Within DFT (PBEsol), atomic oxygen adsorbed on the (0001) surface of Ru [#194] (unreconstructed, with the B step (close-packed, with a triangular microfacet), on the vicinal (01-19) surface with terraces 10.5 Å wide on average, between A and B steps in turn, one O per 8.1 Å of step, with O in the terrace's middle, in an fcc hollow, bonded to 3 Ru of the terrace) (remark: not checked against measurements; on a coarse k-mesh; may be a saddle) is found to have a relative energy (lowest-energy mid-terrace site set to zero) of 0.45 eV.